Computed values

SrGeF, (11-20) film, about 8 Å thick (on the ordered crystal's own axes), with Si for the outermost Ge
functional: HSE06
remark: doubtful
electron affinity χ: 2.8 eV

Ba2CaF6 (Immm, #71), (010) facet, film thickness 5.9 Å
functional: HSE06
electron affinity χ: 1.8 eV

Cs2IrOCl5 (Cmcm), (001) surface, 8.6 Å film
functional: PBEsol
electron affinity χ: 5.2 eV

NbOBr2 (P-1), sheet, 1 layer
functional: HSE06+D3(BJ)
electron affinity χ: 4.6 eV

GaInTe3 (C2, #5), (100) facet, film thickness 12.8 Å
functional: r2SCAN
electron affinity χ: 4.5 eV

AsBeHSr (P3m1, #156), (11-20) facet, film thickness 4.0 Å
functional: r2SCAN
electron affinity χ: 2.3 eV

LiLuTe2 (R-3m, #166), (11-20) facet, film thickness 6.3 Å
functional: PBEsol
electron affinity χ: 3.7 eV

CdZn4Se4Te (Imm2), (010) surface, 8.2 Å film
functional: PBEsol
electron affinity χ: 3.9 eV

Mg2N2Zn (C2/m, #12), (100) facet, film thickness 18.5 Å
functional: rev-vdW-DF2
electron affinity χ: 3.8 eV

MgPb3S4 (R-3m, #166), (11-20) facet, film thickness 6.1 Å
functional: PBEsol
electron affinity χ: 4.4 eV

BeCd4Te5 (Imm2), (100) surface, 8.9 Å film
functional: mBEEF
electron affinity χ: 3.7 eV

CdMgS3Zn (P6_3mc, #186), (10-10) facet, film thickness 6.9 Å
functional: r2SCAN
electron affinity χ: 3.9 eV

ordered Sb2S0.5Te2.5 (Cm, #8), nanosheet, 2 ML
functional: HSE06+D3
remark: doubtful
electron affinity χ: 4.1 eV

AlAs2Ga5P4 (Cm, #8), (010) facet, film thickness 5.8 Å
functional: LDA
electron affinity χ: 5.2 eV

K2Na2O4Th (C2/m, #12), (001) facet, film thickness 21.3 Å
functional: rMS-RPBEl
electron affinity χ: 0.8 eV

YAgSe2 (P-421m), (001) surface, 12.8 Å film
functional: r2SCAN
electron affinity χ: 3.5 eV